First-principles data

CdTe, C atom occupying a Cd lattice site (C<sub>Cd</sub>) | HSE06 hybrid DFT (remark: a charge may not be stable) | 300 K emission peak width (FWHM) for capture of a CBM electron by the +1 charge state 0.29 eV
Ru(0001) with 1 ML of H in fcc sites, Ga atom (bonded to 3 Cl, and to Ru of the surface) of intact adsorbed GaCl3, coverage 0.99 per nm² | r2SCAN ΔSCF on r2SCAN+rVV10 geometries (remark: its lab check passed, but had no case like this; its calibration, in a metal, may not carry over) | Ga 2p3/2 BE (vs. E<sub>F</sub>, one-point calibration to experiment) 1116.81 eV
GaN(0001) (initially 0.75 ML NH<sub>2</sub> + 0.25 ML NH<sub>3</sub> filling the Ga top sites) with 5.7 Cl atoms per nm² in place of NH<sub>2</sub>, removal of one surface atom as GaCl3(g), 1.05 nm² cell | RPBE//r2SCAN+rVV10 (remark: not checked against measurements; an upper bound; the polar slab has an unscreened field) | energy required for removal at the least strongly held site found, any ligands being taken from the surface 3.18 eV
Ge, substitutional As dopant adjacent to a substitutional S dopant (As<sub>Ge</sub>–S<sub>Ge</sub>), at the measured lattice, charge +1, atom: S with 3 Ge at 2.37 to 2.38 Å, part of the defect | r2SCAN ΔSCF (remark: such values missed their lab check, which had only other elements; one k-point can split like atoms by about 0.3 eV) | S 2p BE shift referenced to the sulfur-on-germanium defect with charge 0 0.17 eV | S 2p initial-state CLS vs. S_Ge (q = 0) 0.04 eV | final-state component of the S 2p CLS (vs. S_Ge with q = 0) 0.13 eV
In<sub>3</sub>AlAs<sub>4</sub> [P-43m], Pt atom occupying an In lattice site (Pt<sub>In</sub>), an ordered alloy | DD-RSH-CAM (remark: unreliable, as a larger cell changes the relaxation energy greatly) | Franck–Condon shift for hole capture at charge -1 0.23 eV | average phonon energy ⟨ħω⟩ for hole trapping at a defect of charge -1 19 meV
monoclinic HfO<sub>2</sub> [P2<sub>1</sub>/c], Nb atom occupying a Hf lattice site adjacent to a Si atom occupying a Hf lattice site (Nb<sub>Hf</sub>–Si<sub>Hf</sub>), charge 0, spin 1/2, about C1 symmetry, nucleus: O with 3 Hf at 2.11 to 2.24 Å and 1 Nb at 2.21 Å, 2.21 Å from the atom with the most spin | r2SCAN on HSE06 geometries | electric quadrupole interaction constant eQV_zz/h of O-17 -1.17 MHz | Voronoi atomic spin population ρ 0.033 electrons
wurtzite AlN [P63mc], Mo on Al's site, charge +2, spin 1/2, about Cs symmetry, nucleus: N with 1 Mo at 1.88 Å and 3 Al at 1.95 to 2.01 Å, 1.88 Å from the atom with the most spin | r2SCAN on HSE06 geometries | quadrupolar coupling constant C<sub>Q</sub> for nitrogen-14 0.53 MHz | Voronoi atomic spin population ρ 0.017 electrons
Zn2SnO4 [P4122], interstitial Ar, with the pure elements as reservoirs | HSE06 hybrid DFT (remark: a lower state may be missing; not checked against measurements) | defect formation energy at the valence band maximum (q = 0) 6.07 eV
InP, S atom occupying a P lattice site adjacent to H at an interstitial site (S<sub>P</sub>–H<sub>i</sub>), charge 0, atom: S with 4 In at 2.58 to 3.20 Å, part of the defect | r2SCAN ΔSCF (remark: such values missed their lab check, which had only other elements; one k-point can split like atoms by about 0.3 eV) | S 2p BE shift referenced to the sulfur-on-phosphorus defect with charge +1 -0.58 eV | S 2p initial-state CLS vs. S_P (q = +1) -0.60 eV | final-state component of the S 2p CLS (vs. S_P with q = +1) 0.02 eV
amorphous Ga-Zn mixed oxide with a molar Ga-to-Zn ratio of 1:5, O atom (bonded to 1 Ga and 2 Zn at 1.80 to 1.95 Å), defect-free, quenched sample 7 | LAK on r2SCAN geometries (remark: such values missed their lab check; a learned potential made the glass) | nuclear quadrupole coupling constant C_Q of ¹⁷O 5.84 MHz
COOH adsorbed on Rh(211) precovered with 1.7 acac per nm², 1.78 nm² cell, acac: acetylacetonate | rev-vdW-DF2 | shortest interfacial O–Rh bond, adsorbate O to surface Rh 2.15 Å | shortest interfacial C–Rh bond, adsorbate C to surface Rh 1.96 Å | longest intra-adsorbate O-C bond length 1.32 Å | O–H bond length in the adsorbate 1.01 Å
(132) Pt surface [Fm-3m], unreconstructed, vicinal to (111) | r2SCAN+rVV10 on rescaled PBEsol geometries (remark: not checked against measurements) | surface formation energy 2.35 J/m^2; vs expt.: Pt (Fm-3m): mean surface energy 2.28 J/m² (at the melting point)